When Pb2TiHfO6 [P4/mmm] is calculated with GGA-PBE, the hole effective mass (harmonic mean over directions) is 0.421 m₀.